Computed values

H_i in a melt-quenched a-InGaZnO4 model, dT/dt = -3 K/ps during the quench, charge +1, as a hydroxyl whose O is bonded to Zn at 2.01 Å, In at 2.28 Å, In at 2.30 Å, with the next O 2.0 Å from H | DFT-r2SCAN (remark: a learned potential made the glass; this method's wavenumbers just missed their lab check) | O-H stretching vibration wavenumber without anharmonic correction: 3356 cm⁻¹ | d(O–H): 0.987 Å | QTAIM charge of H: 0.61 e
hydrogen interstitial (H_i) in amorphous In-Zn oxide with In:Zn = 1:3, charge -1, as a hydroxyl whose O is bonded to Zn at 2.00 Å, Zn at 2.02 Å, In at 2.16 Å, with the next O 1.5 Å from H | DFT-r2SCAN (remark: a learned potential made the glass; this method's wavenumbers just missed their lab check) | O-H stretching vibration wavenumber without anharmonic correction: 2779 cm⁻¹ | d(O–H): 1.010 Å | QTAIM charge of H: 0.63 e
H at an interstitial site in amorphous In-Ga-Zn oxide (In:Ga:Zn = 1:3:6 at. ratio), charge +1, as a hydroxyl whose O is bonded to Ga at 1.86 Å, Zn at 1.91 Å, with the next O 1.65 Å from H | DFT-r2SCAN (remark: a learned potential made the glass; this method's wavenumbers just missed their lab check) | O-H stretching vibration wavenumber without anharmonic correction: 2921 cm⁻¹ | d(O–H): 1.005 Å | QTAIM charge of H: 0.63 e
H at an interstitial site in amorphous In-Ga-Zn oxide (In:Ga:Zn = 2:2:1 at. ratio), charge +1, as a hydroxyl whose O is bonded to In at 2.16 Å, In at 2.24 Å, In at 2.30 Å, with the next O 1.54 Å from H | DFT-r2SCAN (remark: a learned potential made the glass; this method's wavenumbers just missed their lab check) | O-H stretching vibration wavenumber without anharmonic correction: 2699 cm⁻¹ | d(O–H): 1.020 Å | QTAIM charge of H: 0.62 e
a-Ga2O3 with interstitial H, charge +1, as a hydroxyl whose O is bonded to Ga at 1.91 Å, Ga at 2.05 Å, Ga at 2.30 Å, with the next O 1.94 Å from H | DFT-r2SCAN (remark: a learned potential made the glass; this method's wavenumbers just missed their lab check) | O-H stretching vibration wavenumber without anharmonic correction: 3543 cm⁻¹ | d(O–H): 0.976 Å | QTAIM charge of H: 0.60 e
hydrogen interstitial (H_i) in amorphous In-Ga oxide with In:Ga = 1:1, charge +1, as a hydroxyl whose O is bonded to In at 2.11 Å, In at 2.12 Å, with the next O 1.8 Å from H | DFT-r2SCAN (remark: a learned potential made the glass; this method's wavenumbers just missed their lab check) | O-H stretching vibration wavenumber without anharmonic correction: 3560 cm⁻¹ | d(O–H): 0.973 Å | QTAIM charge of H: 0.62 e
H at an interstitial site in amorphous In-Ga-Zn oxide (In:Ga:Zn = 3:1:2 at. ratio), charge -1, as a hydroxyl whose O is bonded to Ga at 1.94 Å, In at 2.26 Å, with the next O 2.06 Å from H | DFT-r2SCAN (remark: a learned potential made the glass; this method's wavenumbers just missed their lab check) | O-H stretching vibration wavenumber without anharmonic correction: 3554 cm⁻¹ | d(O–H): 0.975 Å | QTAIM charge of H: 0.59 e
hydrogen interstitial (H_i) in amorphous In-Zn oxide with In:Zn = 2:1, charge -1, as a hydroxyl whose O is bonded to In at 2.22 Å, In at 2.24 Å, In at 2.65 Å, with the next O 2.18 Å from H | DFT-r2SCAN (remark: a learned potential made the glass; this method's wavenumbers just missed their lab check) | O-H stretching vibration wavenumber without anharmonic correction: 3578 cm⁻¹ | d(O–H): 0.974 Å | QTAIM charge of H: 0.59 e
interstitial H in amorphous In-Ga-Zn oxide (In:Ga:Zn = 5:1:6), charge +1, as a hydroxyl whose O is bonded to In at 2.12 Å, In at 2.14 Å, In at 2.63 Å, with the next O 1.85 Å from H | DFT-r2SCAN (remark: a learned potential made the glass; this method's wavenumbers just missed their lab check) | O-H stretching vibration wavenumber without anharmonic correction: 3225 cm⁻¹ | d(O–H): 0.992 Å | QTAIM charge of H: 0.64 e
interstitial H in amorphous In-Zn oxide (In:Zn = 1:5), charge +1, as a hydroxyl whose O is bonded to Zn at 1.99 Å, Zn at 2.04 Å, Zn at 2.10 Å, with the next O 2.38 Å from H | DFT-r2SCAN (remark: a learned potential made the glass; this method's wavenumbers just missed their lab check) | O-H stretching vibration wavenumber without anharmonic correction: 3726 cm⁻¹ | d(O–H): 0.966 Å | QTAIM charge of H: 0.55 e
hydrogen interstitial (H_i) in amorphous In-Zn oxide with In:Zn = 5:1, charge -1, as a hydroxyl whose O is bonded to Zn at 2.01 Å, In at 2.12 Å, with the next O 2.2 Å from H | DFT-r2SCAN (remark: a learned potential made the glass; this method's wavenumbers just missed their lab check) | O-H stretching vibration wavenumber without anharmonic correction: 3625 cm⁻¹ | d(O–H): 0.971 Å | QTAIM charge of H: 0.57 e
H at an interstitial site in amorphous In-Ga-Zn oxide (In:Ga:Zn = 1:3:2 at. ratio), charge +1, as a hydroxyl whose O is bonded to Ga at 1.95 Å, Zn at 2.00 Å, Zn at 2.22 Å, with the next O 1.63 Å from H | DFT-r2SCAN (remark: a learned potential made the glass; this method's wavenumbers just missed their lab check) | O-H stretching vibration wavenumber without anharmonic correction: 2996 cm⁻¹ | d(O–H): 1.003 Å | QTAIM charge of H: 0.62 e
interstitial H in amorphous In-Ga-Zn oxide (In:Ga:Zn = 2:1:1), charge -1, as a hydroxyl whose O is bonded to Zn at 2.04 Å, Zn at 2.18 Å, In at 2.18 Å, with the next O 1.77 Å from H | DFT-r2SCAN (remark: a learned potential made the glass; this method's wavenumbers just missed their lab check) | O-H stretching vibration wavenumber without anharmonic correction: 3238 cm⁻¹ | d(O–H): 0.989 Å | QTAIM charge of H: 0.59 e
H at an interstitial site in amorphous In-Ga-Zn oxide (In:Ga:Zn = 1:1:4 at. ratio), charge +1, as a hydroxyl whose O is bonded to Ga at 1.88 Å, Zn at 2.05 Å, Zn at 2.24 Å, with the next O 1.62 Å from H | DFT-r2SCAN (remark: a learned potential made the glass; this method's wavenumbers just missed their lab check) | O-H stretching vibration wavenumber without anharmonic correction: 2859 cm⁻¹ | d(O–H): 1.010 Å | QTAIM charge of H: 0.63 e
interstitial H in amorphous In-Ga oxide (In:Ga = 2:1), charge +1, as a hydroxyl whose O is bonded to In at 2.13 Å, In at 2.29 Å, In at 2.31 Å, with the next O 1.67 Å from H | DFT-r2SCAN (remark: a learned potential made the glass; this method's wavenumbers just missed their lab check) | O-H stretching vibration wavenumber without anharmonic correction: 3234 cm⁻¹ | d(O–H): 0.989 Å | QTAIM charge of H: 0.60 e
hydrogen interstitial (H_i) in amorphous In-Zn oxide with In:Zn = 1:1, charge +1, as a hydroxyl whose O is bonded to Zn at 2.06 Å, In at 2.28 Å, In at 2.29 Å, with the next O 2.28 Å from H | DFT-r2SCAN (remark: a learned potential made the glass; this method's wavenumbers just missed their lab check) | O-H stretching vibration wavenumber without anharmonic correction: 3632 cm⁻¹ | d(O–H): 0.972 Å | QTAIM charge of H: 0.58 e
hydrogen interstitial (H_i) in amorphous Ga-Zn oxide with Ga:Zn = 5:1, charge -1, as a hydroxyl whose O is bonded to Ga at 1.93 Å, Ga at 2.11 Å, with the next O 2.27 Å from H | DFT-r2SCAN (remark: a learned potential made the glass; this method's wavenumbers just missed their lab check) | O-H stretching vibration wavenumber without anharmonic correction: 3697 cm⁻¹ | d(O–H): 0.968 Å | QTAIM charge of H: 0.58 e
interstitial H in amorphous Sn-Zn oxide (Sn:Zn = 1:2), charge +1, as a hydroxyl whose O is bonded to Zn at 1.94 Å, Zn at 2.04 Å, Sn at 2.39 Å, with the next O 1.64 Å from H | DFT-r2SCAN (remark: a learned potential made the glass; this method's wavenumbers just missed their lab check) | O-H stretching vibration wavenumber without anharmonic correction: 3059 cm⁻¹ | d(O–H): 0.995 Å | QTAIM charge of H: 0.61 e
hydrogen interstitial (H_i) in amorphous Ga-Zn oxide with Ga:Zn = 1:2, charge +1, as a hydroxyl whose O is bonded to Zn at 1.96 Å, Zn at 2.02 Å, Zn at 2.27 Å, with the next O 1.73 Å from H | DFT-r2SCAN (remark: a learned potential made the glass; this method's wavenumbers just missed their lab check) | O-H stretching vibration wavenumber without anharmonic correction: 3245 cm⁻¹ | d(O–H): 0.990 Å | QTAIM charge of H: 0.62 e
H at an interstitial site in amorphous In-Ga-Zn oxide (In:Ga:Zn = 2:3:1 at. ratio), charge +1, as a hydroxyl whose O is bonded to Ga at 1.85 Å, In at 2.21 Å, with the next O 1.71 Å from H | DFT-r2SCAN (remark: a learned potential made the glass; this method's wavenumbers just missed their lab check) | O-H stretching vibration wavenumber without anharmonic correction: 3051 cm⁻¹ | d(O–H): 1.000 Å | QTAIM charge of H: 0.63 e
H at an interstitial site in amorphous In-Ga-Zn oxide (In:Ga:Zn = 1:4:1 at. ratio), charge -1, as a hydroxyl whose O is bonded to Ga at 1.96 Å, Zn at 2.01 Å, Ga at 2.13 Å, with the next O 1.62 Å from H | DFT-r2SCAN (remark: a learned potential made the glass; this method's wavenumbers just missed their lab check) | O-H stretching vibration wavenumber without anharmonic correction: 3273 cm⁻¹ | d(O–H): 0.983 Å | QTAIM charge of H: 0.61 e
H at an interstitial site in amorphous In-Ga-Zn oxide (In:Ga:Zn = 1:1:2 at. ratio), charge +1, as a hydroxyl whose O is bonded to Ga at 1.87 Å, Zn at 1.93 Å, with the next O 1.61 Å from H | DFT-r2SCAN (remark: a learned potential made the glass; this method's wavenumbers just missed their lab check) | O-H stretching vibration wavenumber without anharmonic correction: 2800 cm⁻¹ | d(O–H): 1.012 Å | QTAIM charge of H: 0.63 e
hydrogen interstitial (H_i) in amorphous Ga-Zn oxide with Ga:Zn = 2:1, charge +1, as a hydroxyl whose O is bonded to Ga at 1.84 Å, Zn at 1.89 Å, with the next O 1.74 Å from H | DFT-r2SCAN (remark: a learned potential made the glass; this method's wavenumbers just missed their lab check) | O-H stretching vibration wavenumber without anharmonic correction: 3265 cm⁻¹ | d(O–H): 0.987 Å | QTAIM charge of H: 0.64 e
a-In2O3 with interstitial H, charge -1, as a hydroxyl whose O is bonded to In at 2.24 Å, In at 2.26 Å, In at 2.27 Å, with the next O 1.78 Å from H | DFT-r2SCAN (remark: a learned potential made the glass; this method's wavenumbers just missed their lab check) | O-H stretching vibration wavenumber without anharmonic correction: 3116 cm⁻¹ | d(O–H): 0.996 Å | QTAIM charge of H: 0.63 e